gaseous SiCl2(NCO), name: dichloro(isocyanato)silicon by G0W0@ωB97X-D3(BJ)//ωB97X-D3(BJ) (remark: not checked against measurements) -> binding energy of occupied level 19 (counted from the highest, with levels of like energy grouped) 34.6 eV
gaseous Ge(hmds)2, name: bis(bis(trimethylsilyl)amido)germanium by G0W0@ωB97X-D3(BJ)//ωB97X-D3(BJ) (remark: not checked against measurements) -> binding energy of occupied level 19 (counted from the highest, with levels of like energy grouped) 21.8 eV, binding energy of occupied level 20 (counted from the highest, with levels of like energy grouped) 22.5 eV, binding energy of occupied level 21 (counted from the highest, with levels of like energy grouped) 22.8 eV, binding energy of occupied level 22 (counted from the highest, with levels of like energy grouped) 24.5 eV, binding energy of occupied level 23 (counted from the highest, with levels of like energy grouped) 25.0 eV